First-principles data

| formula | case | theory | remark | lattice thermal conductivity at 200 K [W/(m K)] | lattice thermal conductivity at 400 K [W/(m K)] | lattice thermal conductivity at 600 K [W/(m K)] |
|---|---|---|---|---|---|---|
| 4H-silicon carbide | Mg_C center, polytype 4H, Mg relaxed away from the quasi-cubic C position, defect charge +2, 2 unpaired electrons, 1×10²⁰ defects per cm³, phonon scattering by carriers excluded, mean over directions | r2SCAN + T-matrix and Boltzmann transport | this method missed its lab check on dopants that give free carriers; the defect's scattering is probably a little low; leaves out scattering by the defect's spin or reorientation; may not be converged in the phonon mesh | 256 | 118 | 83.3 |